With DFT-LDA, we obtain for a Si_Ga center in monoclinic Y₂GaTe (space group C2/c, monoclinic) (1 in 10) a near-Fermi-level density of states (DOS, window half-width ≈ 0.4 eV) of 0.590 states/eV per atom.

Calculations on a Ba_Sr center in tetragonal SrCa₂Ga₂ (space group I4/mmm, tetragonal) (1 in 5) with SOGGA yield a near-Fermi-level density of states (DOS, window half-width ≈ 0.4 eV) of 0.876 states/eV per atom.

Calculations on hexagonal ZrRe₂ (space group P6₃/mmc, hexagonal) with GGA-PBEsol yield a near-Fermi-level density of states (DOS, window half-width ≈ 0.4 eV) of 0.939 states/eV per atom.

Calculations on a neutral Pu_Al center in AuCu3-type PuAl₃ (32-atom cell) with GGA-PBEsol (remark: not the ground state) yield a near-Fermi-level density of states (DOS, window half-width ≈ 0.4 eV) of 1.629 states/eV per atom, a degree of spin polarisation around EF of 67.82 %, a net spin magnetic moment per cell of 48.46 Bohr magnetons and a highest spin moment of any atom of 4.750 Bohr magnetons.

Calculations on a Rh_Co center in cubic HfIrCoIn (space group F-43m, cubic) (1 in 8) with GGA-PBEsol yield a near-Fermi-level density of states (DOS, window half-width ≈ 0.4 eV) of 0.467 states/eV per atom, a degree of spin polarisation around EF of 19.10 %, a net spin magnetic moment per cell of 7.975 Bohr magnetons and a highest spin moment of any atom of 1.157 Bohr magnetons.

Calculations on a neutral V_Pd center (site 4 of 4) in tetragonal YNb₂Pd₉ (space group I4/mmm, tetragonal) (24-atom cell) with GGA-PBEsol yield a near-Fermi-level density of states (DOS, window half-width ≈ 0.4 eV) of 0.498 states/eV per atom.

Calculations on trigonal Zr₃CoAl₃Sn₂ (space group P31m, trigonal) with r2SCAN meta-GGA yield a near-Fermi-level density of states (DOS, window half-width ≈ 0.4 eV) of 0.412 states/eV per atom, a degree of spin polarisation around EF of -3.85 % and a highest spin moment of any atom of 1.088 Bohr magnetons.

Calculations on NbV3Ir4 (space group I4/mmm) with r2SCAN meta-GGA yield a near-Fermi-level density of states (DOS, window half-width ≈ 0.4 eV) of 0.991 states/eV per atom.